DFT results

Crystal & Case & Theory & Remark & Result \\
\hline
monoclinic hafnium oxide & carbon interstitial defect, net spin 0 μB at charge 0 and 1 μB at charge -1, in a metastable form at charge 0 & DD-r2SCAN & a lower electronic state was found; one charge is never the lowest (negative U); the host also self-traps holes; such values missed their lab check & photon energy of vertical emission on hole capture at charge -1, if radiative 2.57 eV; vertical optical transition energy for hole ionization at q = 0 5.64 eV \\
N dangling bond (backed by two Si) with S in place of the N near the interface of Si4O5N2 on Si(001) & 3.7 Å into the amorphous Si4O5N2 from interface 2 & HSE06 & one site in one model & total spin magnetic moment (q = 0) 0.00 Bohr magnetons; length of the shortest bond formed by the S atom, with Si, charge state 0 2.1 Å; IAO partial charge on S (charge state 0) -0.43 e \\